transition state of the gas-phase ligand exchange Ir(acac)3 + BH3 → IrH(acac)2 + BH2OC(CH3)(CHC(CH3)(O)), singlet path, step 2 of 2; acac: acetylacetonate by ωB97X-D3(BJ) => B–O distance (bond formed in the reaction) 1.40 Å, Mayer bond order of the new B–O bond made by the reaction 1.10
clean Si$_{0.75}$Ge$_{0.25}$(001)(2×1), band of the wag of PH2 bonded to Si (one mode per cell) at the reacting site after the step PH3(g) → PH2* + H* (at the two atoms of one dimer (bare Si and bare Si)), 2.4 nm² supercell by GGA-PBEsol (remark: not checked against measurements; the product may have lower forms; rough, from few k-points) => IR intensity per cell summed over both in-plane directions 97 km/mol
atomistic model 2 of the all-amorphous SiO$_{2}$-on-InGaZnO$_{4}$ stack, Si atom (bonded to 3 O at 1.59 to 1.60 Å and 1 F at 1.61 Å; bonded to the added F; 3.4 Å into the amorphous SiO2 from the interface) at an O vacancy with added 2 F (charge 0; 1.8 Å into the amorphous SiO2 from the interface) in a stack by HSE06 ΔSCF (remark: atoms' shifts narrowly missed their lab check; one small model of the interface; the frozen core made Si's shifts 12% too large in test molecules) => Si 2p chemical shift from the average binding energy in the bulk-like region of the amorphous SiO$_{2}$ in the absence of the defect 0.01 eV
layered hexagonal (held flat) GaN with Be on 12.5% of the cation sites and Sn on 12.5% of the cation sites, stress-free, one quasi-random Ga36Be6Sn6N48 cell by GGA-PBEsol (remark: not checked against measurements) => cell length a 3.286 Å, unit-cell edge c 4.846 Å
α-Al$_{2}$O$_{3}$ (space group R$\bar{3}$c), C atom occupying an Al lattice site next to a Ga atom occupying an Al lattice site, charge +3, spin 1, about C1 symmetry, nucleus: Al with 6 O at 1.82 to 1.99 Å, 1.88 Å from the atom with the most spin by r2SCAN on HSE06 geometries (remark: the isotropic part lacks core polarization) => ²⁷Al Fermi contact coupling A$_{iso}$ -11.6 MHz, b(²⁷Al) = (A$_{∥}$ − A$_{iso}$)/2 0.48 MHz
AlN(10-10), with one OH on each top Al and one H on each top N, recoil ejection of H from the surface, kick along the outward normal to the H atom, which has 1 H-O bond to the surface and is outermost, 0.93 nm² cell at 0 K by PBEsol on r2SCAN geometries (remark: not checked against measurements) => energy to remove a neutral H atom to infinity without relaxation 5.81 eV
antipolar orthorhombic Hf$_{0.5}$Zr$_{0.5}$O$_{2}$ (space group Pbca) in which lanthanum substitutes for 3.12% of the cations and hydrogen for 1.56% of the anions, σ = 0, single SQS configuration, Zr$_{16}$Hf$_{15}$LaO$_{63}$H by r2SCAN+rVV10 => effective coordination number of lanthanum 7.0, mean bond length around La 2.360 Å, effective coordination number of hafnium 6.9, mean bond length around Hf 2.134 Å, effective coordination number of zirconium 6.8, mean bond length around Zr 2.149 Å
Si dangling bond (backed by two Si and one O) with added O near the interface of HfO2 on Si(001), distance from interface 2 0.6 Å, within Si, underside (001) face adjoining HfO$_{2}$ by HISS (remark: one site in one model; the site was built around H, so may be tight; a lower structure may be missing; the passivant also bonds to other atoms; not checked against measurements) => passivation energy relative to O$_{2}$ molecules (negative if exothermic) with the Fermi level at Si midgap -4.52 eV, ΔE$_{r}$ of passivation by H$_{2}$O releasing H$_{2}$ (ΔE$_{r}$ < 0 exothermic), E$_{F}$ = midgap of Si -1.76 eV
CH$_{2}$ on the Al/Rh-terminated (110) surface of RhAl at an initial CH$_{3}$ coverage of 7.9 nm⁻², 1.01 nm² surface supercell by rev-vdW-DF2 => d$_{min}$(C–Al), adsorbate C to surface Al 2.08 Å, d$_{min}$(C–Rh), adsorbate C to surface Rh 2.40 Å, length of the C–H bond in the adsorbed state 1.11 Å
InGaZnO$_{4}$ (amorphous), O atom (neighbours Ga at 1.84 Å (which has 4 O), Zn at 1.93 Å (4 O), Zn at 2.04 Å (4 O); 2.97 Å from the defect) at an O vacancy holding one H (charge -1; as H on metal; the missing O was bonded to 1 Ga and 3 Zn; nearest metals Zn at 1.6 Å, Zn at 1.8 Å, Ga at 1.9 Å, Zn at 2.0 Å and In at 3.4 Å) by LAK on r2SCAN geometries (remark: such values missed their lab check; a learned potential made the glass; metals trap two of the electrons, and in HSE06 such forms are almost never as stable as charge +1; the sign means little, as η is near 1) => oxygen-17 quadrupolar coupling C_Q -3.60 MHz, η$_{Q}$ 0.94
B interstitial diffusion within the plane of the Σ3 (111)[1$\bar{1}$0] symmetric tilt GB in CsCl-type NiAl by GGA-PBEsol (remark: not checked against measurements) => energy barrier to migration along [1$\bar{1}$0] 0.43 eV, energy barrier to migration along [11$\bar{2}$] 0.43 eV, migration barrier along the easiest direction, referenced to bulk 0.28 eV, migration barrier in the easiest direction minus the bulk's, plus the segregation energy -1.15 eV
amorphous Ga-Zn-O with Ga:Zn = 5:1, O atom (bonded to 2 Ga and 1 Zn; 3.32 Å from the defect) at an O vacancy holding two H (charge 0; as two H on metals; the missing O was bonded to 3 Ga; nearest metals Ga at 1.7 Å, Ga at 1.9 Å, Ga at 2.1 Å, Zn at 2.9 Å and Ga at 3.0 Å) by LAK on r2SCAN geometries (remark: such values missed their lab check; a learned potential made the glass) => oxygen-17 quadrupolar coupling C_Q 4.66 MHz